Compound  Space group  Case  Method  Remark  Result
Mo(CH3C(CH2)(CH3)N) adsorbed on Mo/N-terminated β-Mo2N(001)  -  -  optB88-vdW//rev-vdW-DF2  the same calculation in rev-vdW-DF2 missed its lab check  E_f (vs. Mo(s), CH₄(g), NH₃(g), H₂(g)) 3.40 eV
N_O in amorphous In-Ga-Zn-O (In:Ga:Zn = 3:1:1)  -  at an O site originally bonded to Ga at 1.83 Å, In at 2.07 Å, In at 2.20 Å  r²SCAN  a learned potential made the glass; not checked against measurements, and a related check on crystals missed; a single hole may be bound too weakly; one site in one model; in a larger cell the conduction band may take its electrons  E_CBM - E(0/-) -0.08 eV; acceptor ionization energy (0/-) 1.22 eV
isolated system of one neutral rubidium atom and one neutral osmium atom  -  lowest electronic state found, relative to the separate atoms  scalar-relativistic LDA  not checked against measurements; lacks spin-orbit coupling, which matters here  two-body interaction energy at 1.8 Å separation 3.779 eV; two-body interaction energy at 2 Å separation 0.557 eV; two-body interaction energy at 2.2 Å separation -0.878 eV; two-body interaction energy at 2.4 Å separation -1.551 eV; two-body interaction energy at 2.6 Å separation -1.881 eV
gaseous SnCl(NMe2)2  -  name: chlorobis(dimethylamido)tin  ωB97X-D3(BJ)  -  minimum Hirshfeld spin population on a single dimethylamido ligand 0.21; maximum spin population on an individual dimethylamide ligand from Hirshfeld analysis 0.31
reaction Ti(N(CH3)2)3(Cp)* + H* → Ti(N(CH3)2)3* + CpH* on Al-terminated Al3Ti(110)  -  -  RPBE//rev-vdW-DF2  only an estimate, as no saddle converged  ΔE‡ from the separately adsorbed reactants 2.06 eV
H2S adsorbed on bare Pt(111)  -  coverage 0.94 per nm², intact  RPBE  the same calculation in r2SCAN+rVV10 missed its lab check  Ead (negative values indicate attraction to the surface) -0.50 eV
SnNb3S6  P63/mcm  r2SCAN structure  r²SCAN + SOC  -  ⟨vF⟩ 3.82 ×10⁵ m/s
rock-salt GaN co-doped with 8.33 at.% Ca and 8.33 at.% Si (cation basis)  -  stress-free, one quasi-random Ga40Ca4Si4N48 cell  r²SCAN+rVV10  -  mean atomic charge of Ga from Bader analysis 1.72 e; mean atomic charge of Si from Bader analysis 3.08 e; mean atomic charge of Ca from Bader analysis 1.44 e; mean atomic charge of N from Bader analysis -1.81 e
monoclinic HfO2  P21/c  interstitial Mo, net spin 2 μB at charge +4 and 1 μB at charge +3  r²SCAN + one-dimensional multiphonon theory with HSE06 coupling  the spin is unsure; an unsure charge correction; the host also self-traps holes; the repulsion is overstated; such values missed their lab check badly, and real capture can be far faster  hole capture cross section by direct multiphonon emission at 300 K for the defect in charge state +3 5.6e-24 cm²
amorphous phase of In-Ga-Zn-O with 2:1:3 cation stoichiometry  -  O atom (bonded to 2 In and 2 Zn; to 3 In and 2 Zn without the defect; 2.82 Å from the defect) at an O vacancy holding one H (charge +1; as H on metal; the missing O was bonded to 1 In and 2 Zn; nearest metals Zn at 2.0 Å, Zn at 2.2 Å, In at 2.5 Å, Zn at 3.0 Å and In at 3.1 Å)  r²SCAN  not checked against measurements; a learned potential made the glass; without the cell's charged background, about 0.2 eV higher per unit of positive charge; with the core hole its sign may differ  O 1s BE shift (initial state only) vs. mean O BE of the defect-free film 0.17 eV; O 1s binding energy shift in the initial-state approximation, relative to the same atom without the defect -0.21 eV
Al in place of Hf at the 180° domain wall on (010) in polar orthorhombic (Pca21) Hf0.5Zr0.5O2  -  with the tetragonal pattern kept and the polar layers in register, cations ordered in planes that alternate along c, at +1% biaxial strain across the polar axis, charge -1, defect at (0, 0, 0) of the non-polar parent's cell, one defect per 53 Å² of wall  r²SCAN on r²SCAN+rVV10 geometries  not checked against measurements; uncorrected for its images' field, which can attract the wall  absolute domain-to-domain energy difference of the defect 0.001 eV
low-density a-InGaZnO₄ (ρ = 5.53 g/cm³)  -  O vacancy holding two H (charge +1; as two H on metals; the missing O was bonded to 2 In, 1 Ga and 1 Zn; nearest metals Ga at 1.7 Å, Zn at 2.0 Å, In at 2.6 Å, In at 2.9 Å and Ga at 3.1 Å)  r²SCAN  not checked against measurements; a learned potential made the glass; the structure isn't a minimum in HSE06; this form is never the stable one in HSE06  rms width of the whole ESR spectrum from In, Ga and H hyperfine coupling 17.3 mT; residual In, Ga and H hyperfine-induced ESR width without the dominant nucleus (SD of the full spectrum about its centre) 6.3 mT; fractional spin participation ratio in a supercell of approximately 170 atoms 0.022
a free-standing (001) film of 8 cation layers cut from β (C2/m) Ga2O3  -  indexed on a 12.2 × 3.0 × 5.8 Å cell, bare  r²SCAN+rVV10  this method missed its lab check  cation interlayer relaxation Δd_1,2 vs. bulk (counted from the surface inward, top and bottom averaged) 1.4 %; cation interlayer relaxation Δd_2,3 vs. bulk (counted from the surface inward, top and bottom averaged) 2.0 %; cation interlayer relaxation Δd_3,4 vs. bulk (counted from the surface inward, top and bottom averaged) -0.1 %; cation interlayer relaxation Δd_4,5 vs. bulk (counted from the surface inward, top and bottom averaged) 0.0 %
reaction Ti(CH3CH(CH3)O)2(NH2)* → Ti(CH3CH(CH3)O)2(NH)* + H* on N/Ti-terminated TiN(100)  -  -  RPBE//rev-vdW-DF2  -  activation energy from the adsorbed reactant 0.94 eV
hydroxylated rutile SnO₂(110) with terminal OH at 4.7 nm⁻² and bridging OH at 4.7 nm⁻²  -  reaction O-H* + SnCl4 → O-SnCl3* + HCl (first ligand exchange), 1.29 nm² cell  rev-vdW-DF2//r²SCAN+rVV10  not checked against measurements; sensitive to the slab's thickness  energy of adsorption before reaction, with negative values for bound states -0.62 eV; ΔE_rxn from the separated reactants to the separated products 0.30 eV; reaction energy at the most stable site found, from separated reactants to separated products 0.15 eV; ΔE_rxn from the separated reactants to the adsorbed products, prior to desorption -0.13 eV; E_des of the gaseous product 0.43 eV
amorphous Si₃N₄ with 4.3×10¹⁴ cm⁻² NH₂ and 4.3×10¹⁴ cm⁻² NH  -  MoCl5 adsorbed on a full inhibitor layer of 1,2,4-triazole (bound by triazole + NH2* → C2H2N3* + NH3; 3.4 per nm²), 1.16 nm² cell  r²SCAN+rVV10  not checked against measurements; one patch of a glass that a learned potential made; the slab has a lower form  molecular adsorption energy, E(surface + molecule) − E(surface) − E(molecule) -1.53 eV